DFT results

r2SCAN+rVV10 run on AlN(0001), with NH2 on three in four of the top Al atoms and NH3 on the rest, reaction N-H* + SiMe2(NMe2)2 → N-SiMe2(NMe2)* + HNMe2 (SiMe2(NMe2)2 = bis(dimethylamino)dimethylsilane), 1.00 nm² cell (remark: this method missed its lab check on barriers; the polar slab has an unscreened field) finished: transition-state energy relative to the adsorbed state = 2.49 eV, E_TS relative to the separated reactants = 1.88 eV
optB88-vdW//r2SCAN+rVV10 run on bare W(110), reaction EtI → C2H5* + I* (EtI = iodoethane), 1.13 nm² cell (remark: r2SCAN+rVV10 missed its lab check on barriers) finished: transition-state energy relative to the adsorbed state = 0.18 eV, E_TS relative to the separated reactants = -1.11 eV